Simulation summary

AM05 run on LuYAl2O6 (space group P4/mmm, no. 123) finished: effective mass of electrons = 0.45 m_e
PBEsol run on PdPt (space group P4/mmm, no. 123), constrained to the PdNi lattice finished: lowest optical phonon frequency at Γ (imaginary shown as negative) = 225.1 cm⁻¹
PBEsol run on cubic perovskite SrFeO3, ferromagnetic finished: E_form = -2.1 eV atom⁻¹
r2SCAN run on half-Heusler MgCuBi, +1.5% equibiaxial strain in (110) finished: mean atomic volume = 22 A^3/atom